Compound; Case; Method; Remark; Position of the 0/-1 charge transition level relative to the valence-band maximum of 4H-SiC [eV]; Thermodynamic charge-transition level ε(0/-1) below the conduction-band minimum of 4H-SiC [eV]; Fermi level above the amorphous SiO2 VBM at which charge states 0 and -1 have equal formation energy [eV]; Thermodynamic transition level (0/-1), energy below the conduction band minimum of amorphous SiO2 [eV]
interstitial oxygen near the 4H-SiC(1-100)/SiO2 interface; 0.0 Å into 4H-SiC from interface 2, bonded to 1 C + 1 Si at charge +1 and to 2 Si at charge -2; HSE06; "one site in one model; a metastable level; its rebonding leaves an atom further out short of a bond; its depth differs with its charge; this method missed its lab check"; 3.11; 0.02; 5.61; 1.86